Computed values

At the r²SCAN level, an In atom (bonded to 5 O; 2.75 Å from the defect) at interstitial H (charge +1; as a hydroxyl; nearest metals Zn at 2.3 Å, Zn at 2.5 Å, In at 2.7 Å, In at 2.7 Å and In at 2.7 Å) in amorphous In-Zn-O with In:Zn = 1:2 (remark: not checked against measurements; a learned potential made the glass; without the cell's charged background, about 0.2 eV higher per unit of positive charge; with the core hole its sign may differ) shows an initial-state indium 1s core-electron binding energy minus its mean value in the film without defects of 0.41 eV and an initial-state In 1s core-level binding energy shift relative to the same atom in the defect-free structure of 0.15 eV.